| Crystal | Symmetry | Case | Functional | Remark | Common logarithm of the vacancy content per matrix atom that puts half of the Ar in Ar–vacancy complexes at 100 °C | Common logarithm of the vacancy content per matrix atom that puts half of the Ar in Ar–vacancy complexes at 400 °C | Common logarithm of the vacancy content per matrix atom that puts half of the Ar in Ar–vacancy complexes at 800 °C |
|---|---|---|---|---|---|---|---|
| Ru2Al3 | I4/mmm | Ar at a vacancy trap on the Ru sublattice | RPBE on rescaled r2SCAN geometries | not checked against measurements; the small cell strains the interstitial, raising its energy | -67.5 | -37.8 | -24.1 |
| molybdenum mononitride | Pnma | Ar at a vacancy trap on the Mo sublattice | RPBE on rescaled r2SCAN geometries | not checked against measurements; the small cell strains the interstitial, raising its energy | -69.2 | -38.3 | -24.0 |
| zirconium nitride | Fm-3m | Ar at a vacancy trap on the N sublattice | r2SCAN+rVV10 on rescaled r2SCAN geometries | not checked against measurements; the small cell strains the interstitial, raising its energy | -59.7 | -33.0 | -20.6 |
| aluminum | Fm-3m | vacancy-trapped argon | DFT-r2SCAN | not checked against measurements; the small cell strains the interstitial, raising its energy | -49.8 | -27.2 | -16.7 |